At the r²SCAN level, trigonal C1 Os3 Tc2 (P-3m1, trigonal) shows a bulk modulus K of 399 GPa.
According to r²SCAN, TlAg2Ga3Al4Se12 (P21) has a bulk modulus K of 31 GPa.
According to r²SCAN, cubic Cu3 F12 Mg1 Rb4 (Im-3, cubic) has a bulk modulus K of 67 GPa.
According to r²SCAN, cubic Cu2 Dy1 In1 (Fm-3m, cubic) has a bulk modulus K of 97 GPa.
According to r2SCAN+rVV10, monoclinic Be1 Rb2 Sn1 Te4 (C2/c, monoclinic) has a bulk modulus K of 19 GPa.
According to r2SCAN+rVV10, K2Se3 (Aea2) has a bulk modulus K of 19 GPa.
According to r2SCAN+rVV10, monoclinic Ba8 Pt1 Rh2 (C2/m, monoclinic) has a bulk modulus K of 13 GPa.
At the r²SCAN level, rhombohedral C8 Mg1 Si8 (R-3m, rhombohedral) shows a bulk modulus K of 205 GPa.
According to r²SCAN, orthorhombic perovskite yttrium scandate has a bulk modulus K of 178 GPa.
At the r²SCAN level, tetragonal Ca4 K4 Mn8 Sb5 Sn3 (P4mm, tetragonal) shows a bulk modulus K of 33 GPa.
At the r²SCAN level, orthorhombic As2 Be8 P4 Yb1 (Immm, orthorhombic) shows a bulk modulus K of 86 GPa.
At the r²SCAN level, rock-salt calcium telluride shows a bulk modulus K of 40 GPa. Measurements on CaTe (Fm-3m) find a bulk modulus of 41.8 GPa (rocksalt).